Computed values

[MS2] SrMgBr4 (R-3m): theoretical band gap = 3.29 eV